{"formula": "polar orthorhombic (Pca21) Hf0.5Zr0.5O2 with Ce on 6.25% of the cation sites", "case": "Hf15Zr15Ce2O64 SQS (one configuration), (111) film strained biaxially by +1%, collective polarization reversal, o-t-o path", "xc": "DFT (PBEsol)", "remark": "not checked against measurements", "polarisation switching barrier [meV per formula unit]": 42.8, "relative energy of the reversed state (initial state = 0, dopants not redistributed) [meV per formula unit]": -0.5, "½ΔP on switching, c-axis component [μC cm⁻²]": 49.4}
{"formula": "Nb3Ru5B2", "sg": "P4/mbm", "case": "r2SCAN structure", "xc": "LAK + Boltzmann transport with a constant mean free path", "remark": "not checked against measurements", "Δρ⊥/ρ0 (orbital, averaged over three axes, Bλ = 100 T·nm) [%]": 0.52, "Δρ⊥/ρ0 (orbital, averaged over three axes, Bλ = 1000 T·nm) [%]": 29, "longitudinal orbital MR ratio [ρ(B) − ρ(0)]/ρ(0) at Bℓ = 100 T nm, three-axis mean [%]": 0.28, "longitudinal orbital MR ratio [ρ(B) − ρ(0)]/ρ(0) at Bℓ = 1000 T nm, three-axis mean [%]": 13}
{"formula": "ZnF2 (110) surface", "case": "reaction Zn(py)2* + 2 F* → Zn vacancy + ZnF2(py)2(g) (py = pyridine) at a top Zn atom (originally bonded to 5 F), cell area 1.65 nm²", "xc": "RPBE//r2SCAN+rVV10", "remark": "not checked against measurements; a state may be metastable", "E_des of the etch product [eV]": 1.08}
{"formula": "zinc-blende AlP", "sg": "F-43m, No. 216", "case": "S incorporated on the P sublattice", "xc": "DD-RSH-CAM + a hydrogenic model with r2SCAN's band mass", "remark": "this method missed its lab check", "donor level (+1/0) above Ev [eV]": 2.44, "donor level (+1/0) below Ec [eV]": 0.05}
{"formula": "the aqueous cleavage of the Si-Si bond of SiH2(OH)-Si(SiH3)2GeH3 (a cluster model of SiGe) by water", "case": "3 further explicit waters, in pure water, direct path with no adduct", "xc": "r2SCAN-D4/SMD//B3LYP-D4", "remark": "this method missed its lab check", "ΔGRC relative to isolated reactants (T = 25 °C) [kJ mol⁻¹]": 12.3, "relative Gibbs free energy of transition state 1 at 25 °C (Si–O bond making, Si–Si bond breaking and H transfer, separated reactants = 0) [kJ mol⁻¹]": 67.8, "Gibbs free energy change from the separated reactants to the bond-cleaved intermediate bearing a new group on the central atom at 25 °C [kJ mol⁻¹]": 44.0, "Gibbs energy ΔG of transition state 2 (transfer of hydrogen) relative to the infinitely separated reactants at 25 °C [kJ mol⁻¹]": 39.6, "Gibbs free energy change from the separated reactants to the product complex at 25 °C [kJ mol⁻¹]": -67.1}
{"formula": "CaAuGa", "sg": "Pnma", "case": "r2SCAN structure, axes b < a < c", "xc": "PBEsol + Boltzmann transport with a constant mean free path", "remark": "the same calculation in r2SCAN missed its lab check; the mean Hall coefficient's sign depends on the scattering that is assumed", "normal Hall coefficient at 295 K (low field along a, negative for n-type conduction) [×10⁻¹⁰ m³/C]": 0.431, "low-field Hall coefficient R0 for H ∥ b at T = 295 K [×10⁻¹⁰ m³/C]": -4.61, "ordinary Hall resistivity per unit field ρH/B at 295 K for weak B along c (negative for electron-like conduction) [×10⁻¹⁰ m³/C]": -2.94, "295 K ordinary Hall coeff. (low field, avg. over directions, − for electrons, + for holes) [×10⁻¹⁰ m³/C]": -2.38}
{"formula": "freestanding HfO2 membrane with (101) faces and 12 cation layers, derived from the polar oIII polymorph (Pca2_1)", "case": "polar axis along c, clean surfaces", "xc": "r2SCAN+rVV10", "remark": "not checked against measurements; it may have no barrier to the lower form; only metastable", "layer-resolved ECoN, cation layer 1 from the positive (P+) polar surface": 5.3, "layer-resolved ECoN, cation layer 2 from the positive (P+) polar surface": 6.6, "layer-resolved ECoN, cation layer 3 from the positive (P+) polar surface": 6.7, "layer-resolved ECoN, cation layer 4 from the positive (P+) polar surface": 6.6, "layer-resolved ECoN, cation layer 5 from the positive (P+) polar surface": 6.6, "layer-resolved ECoN, cation layer 6 from the positive (P+) polar surface": 6.5}
{"formula": "GaAs", "case": "interstitial H neighboring a missing Ga atom, charge -2, atom: As with 1 H at 1.51 Å and 3 Ga at 2.45 Å, 1.5 Å from the defect", "xc": "PBEsol ΔSCF on r2SCAN geometries", "remark": "such values missed their lab check; one k-point can split like atoms by about 0.3 eV", "As 3d core-electron binding energy shift (ΔCEBE) relative to the pristine lattice [eV]": -0.12}